LaCuOS [P4/nmm], on the lattice of LaCuOSe
functional: DD-r2SCANH
computed band gap: 3.05 eV
observed: unstrained LaCuOS (P4/nmm): band gap 3.1 eV (298 K)

S2SeZn3 [P63mc, no. 186], under an applied pressure of 6 GPa
functional: B3PW91
computed band gap: 3.46 eV